TaReS2Se2 (space group P3m1)
functional: PBE+D3(BJ)
density: 8.553 g/cm3
average nearest-neighbour interatomic distance: 2.467 Å
a-axis lattice constant: 3.323 Å
unit-cell parameter c: 11.96 Å
average distance from the Ta site to its 6 nearest neighbors: 2.521 Å

S8 Sn3 Ti1 (space group R-3m, rhombohedral), +2% strain applied along the [1-100] axis
functional: SevenNet-l3i5 (machine-learned potential)
cell volume per atom: 24 A^3/atom

Ag6 Al1 F12 Ga1 (space group R-3m, rhombohedral)
functional: PET-MAD-S 1.6 (machine-learned potential)
remark: without LO-TO splitting
ω_max(Γ): 664 cm⁻¹

niobium nitride (space group P6_3mc, hexagonal)
functional: PET-OMAD-S (machine-learned potential)
energy relative to the rock-salt phase: 303.7 meV/atom

CaCO3 (space group Pnma), +1.6% biaxial strain in the (001) plane
functional: LDA
theoretical E_g: 4.7 eV

Ge1 Si3 (space group P3m1, trigonal), -1.5% biaxial strain parallel to (0001)
functional: CHGNet 0.3.0 (machine-learned potential)
cell volume per atom: 21 A^3/atom

Nb1 O6 V1 W1 (space group Cm, monoclinic)
functional: PBE
density of states within about 0.2 eV of the Fermi energy: 0.487 states/eV per atom
spin polarization near the Fermi level: 5.94 %
largest local magnetic moment (spin contribution): 1.659 μ_B

CuAu-ordered Ga2AsP, +2% biaxial strain parallel to (001)
functional: rSCAN
cell volume per atom: 22 A^3/atom

Fe5 Y1 (space group P6/mmm, hexagonal)
functional: PBEsol
net spin moment: 1.5 μB per atom

Se4 Sn1 Zr1 (space group P-3m1, trigonal)
functional: PBE+D3(BJ)
ΔE_f: -0.9 eV atom⁻¹

Al1 Ga1 O3 (space group Cm, monoclinic), -1.6% biaxial strain parallel to (001)
functional: vdW-DF-C09
hole effective mass m_h* harmonically averaged over directions: 3.342 mₑ

Si8 Sr5 Zr3 (space group C2, monoclinic)
functional: SevenNet-0 (machine-learned potential)
modulus of rigidity (Hill average): 28.05 GPa
Hill-averaged Young's modulus: 71.83 GPa